{"compound": "amorphous SiO2 with 4.1 OH per 100 Å² of surface", "system": "reaction Mo(cht)(CO)3 → Mo(cht)(CO)2* + CO (Mo(cht)(CO)3 = tricarbonyl(cycloheptatriene)molybdenum) at a full inhibitor layer of trimethoxy(propyl)silane (bound by Si(nPr)(OMe)3 + H* → SiC5H13O2* + CH4O; 2.8 per nm²), 1.45 nm² supercell, gas pressure 10 Pa", "method": "transition-state theory on ωB97M-V//r²SCAN+rVV10", "remark": "not checked against measurements; a structure isn't fully relaxed; from a constrained structure, not a true saddle; one patch of a glass that a learned potential made; the slab has a lower form; with estimated vibrations", "common logarithm of the forward reaction rate coefficient (per second, from the adsorbed state) at 250 °C": -28.7}
{"compound": "amorphous HfO2 with 6.7 OH per nm²", "system": "reaction HCOOH → O2CH* + H* (by O-H scission), 1.19 nm² cell, gas at 10 Pa", "method": "transition-state theory on HSE06-D3(BJ)//r²SCAN+rVV10", "remark": "r2SCAN+rVV10 missed its lab check on sticking probabilities; one patch of a glass that a learned potential made; the saddle may be that of another motion; with estimated vibrations", "common logarithm of the forward reaction rate coefficient (per second, from the adsorbed state) at 250 °C": 9.9}
{"compound": "a-Si3N4 surface bearing 4.3 NH2 groups and 4.3 NH groups per nm²", "system": "reaction N-H* + AlH3(NMe3) → N-AlH2(NMe3)* + H2 (AlH3(NMe3) = trihydrido(trimethylamine)aluminium), 1.16 nm² supercell, gas pressure 10 Pa", "method": "transition-state theory on ωB97M-V//r²SCAN+rVV10", "remark": "r2SCAN+rVV10 missed its lab check on sticking probabilities; its edge-sharing tetrahedra may be unusually reactive; one patch of a glass that a learned potential made; the slab has a lower form; with estimated vibrations", "common logarithm of the forward reaction rate coefficient (per second, from the adsorbed state) at 250 °C": 0.4}
{"compound": "amorphous Al2O3 with 7.2 OH per nm²", "system": "reaction Mo(cht)(CO)3 → Mo(cht)(CO)2* + CO (Mo(cht)(CO)3 = tricarbonyl(cycloheptatriene)molybdenum) at a full inhibitor layer of aniline (bound by aniline + OH* → C6H6N* + H2O; 4.5 per nm²), less one molecule per cell,, 1.11 nm² cell, gas at 10 Pa", "method": "transition-state theory on rev-vdW-DF2//r²SCAN+rVV10", "remark": "not checked against measurements; from a constrained structure, not a true saddle; one patch of a glass that a learned potential made; the slab has a lower form; with estimated vibrations", "common logarithm of the forward reaction rate coefficient (per second, from the adsorbed state) at 250 °C": -35.6}